Simulation summary

[r2SCAN] hexagonal zirconium beryllium boride (Zr₄BeB₇) in P6/mmm, #191, (112̄2) surface plane: surface formation energy = 3.09 J/m²
[PBEsol] (310) spinel-type MoLi₂O₄ surface: surface formation energy = 0.47 J/m²
[r2SCAN] (110) tetragonal Ta₂SiO₆ surface in P4₂/mnm, #136: surface formation energy = 1.43 J/m²
[r2SCAN+rVV10] (411) cubic W₄SiTe₈ surface in F4̄3m, #216: surface formation energy = 0.64 J/m²
[r2SCAN+rVV10] (113) orthorhombic NO₂F surface in Aea2, #41: surface formation energy = 0.05 J/m²
[r2SCAN] ZnGa2GeN4 in Pc, (210) surface: surface formation energy = 1.84 J/m²
[r2SCAN+rVV10] (011̄8) CuPt-ordered Ga₂AsP surface: surface formation energy = 0.94 J/m²
[r2SCAN] tetragonal Mo₇Re₄RuAl₂ intermetallic in P4/mmm, #123, (001) surface plane: surface formation energy = 2.50 J/m²
[PBEsol] (011̄8) rhombohedral Hf₂B₂N surface in R3̄m, #166: surface formation energy = 2.66 J/m²
[r2SCAN+rVV10] (111) monoclinic Ge₅S₁₈ surface in P2, #3: surface formation energy = 0.33 J/m²
[r2SCAN] BaNiF6 in R-3m, (10-10) surface, no spin: surface formation energy = 0.34 J/m²
[r2SCAN] CsRb2Hf3Ge3TaO16 in Cm, (110) surface: surface formation energy = 0.65 J/m²
[r2SCAN] hexagonal BaCuAg intermetallic in P6̄m2, #187, (112̄2) surface plane: surface formation energy = 0.60 J/m²
[r2SCAN+rVV10] cubic silver tantalum telluride (Ag₃TaTe₄) in P4̄3m, #215, (110) surface plane: surface formation energy = 0.51 J/m²
[r2SCAN] cubic NbCoPb intermetallic in F4̄3m, #216, (100) surface plane, NM calculation: surface formation energy = 1.92 J/m²
[r2SCAN+rVV10] tetragonal cadmium zinc tin arsenide (Cd₃ZnSn₄As₈) in P4̄, #81, (103) surface plane: surface formation energy = 0.76 J/m²
[r2SCAN+rVV10] (111̄) triclinic AlInCu₂SeS₃ surface in P1, #1: surface formation energy = 0.68 J/m²
[r2SCAN+rVV10] orthorhombic lanthanum carbide (LaC₂) in Immm, #71, (120) surface plane: surface formation energy = 1.23 J/m²
[r2SCAN+rVV10] tetragonal cadmium indium tin phosphide (CdIn₂SnP₄) in I4̄, #82, (101) surface plane: surface formation energy = 0.93 J/m²
[r2SCAN] (011) orthorhombic HfPo₂O₆ surface in Immm, #71: surface formation energy = 0.92 J/m²
[r2SCAN] hexagonal molybdenum ruthenium phosphide (MoRuP₂) in P6₃/mmc, #194, (101̄3) surface plane: surface formation energy = 1.57 J/m²
[r2SCAN] cubic niobium iridium silicide (Nb₆IrSi) in Pm3̄, #200, (321) surface plane: surface formation energy = 2.51 J/m²
[r2SCAN] NiBeSi in Pnma, (210) surface, no spin: surface formation energy = 0.89 J/m²
[r2SCAN] WCoB in Pnma, (112) surface, no spin: surface formation energy = 3.49 J/m²